Computed values

BiPSe3 (P21/m) by DFT (r2SCAN) → average P-site bond length (6 nearest neighbors) 2.715 Å